First-principles data

baddeleyite-type hafnium oxide, Lu at the Hf position, total magnetization (μB): 1 for q = 0, 0 for q = -1 by HISS (remark: the same atoms are lower as another defect) → generalised configuration coordinate offset ΔQ between the 0 and -1 charge states 3.41 amu^½ Å, maximum atomic displacement between charge states 0 and -1 0.17 angstrom
4H-SiC in P63mc, P on C's site next to a vacancy of Si, on the hexagonal site of Si and the quasi-cubic site of C, net spin 1 μB at charge 0 and 0 μB at charge -1 by HISS (remark: the same atoms are lower as another defect; the spin is unsure; it has rearranged away from the named sites; one charge would lose its carrier to a band) → generalised configuration coordinate offset ΔQ between the 0 and -1 charge states 6.86 amu^½ Å, maximum atomic displacement between charge states 0 and -1 0.98 angstrom